Calculated properties

## Ca₂Sr₂SiGeO₈ in C2, #5
rigid-ion Morse (force field) results
aggregate shear-wave velocity VS: 2.832 km/s
elastic Debye temperature θD: 385.2 K